First-principles data

| crystal | space group | system | theory | remark | ΔE<sub>sub</sub> [eV] |
|---|---|---|---|---|---|
| Ba<sub>3</sub>W<sub>2</sub>O<sub>9</sub> | R-3c | tellurium-for-tungsten substitution, substituted fraction x = 1/4 | GGA-PBEsol | - | 4.95 |
| AlTaC2 | P3m1 | Ge substituting for Al, 1 in 9 | HSE06 hybrid DFT | doubtful: it includes the strain energy of another functional's geometry | 2.09 |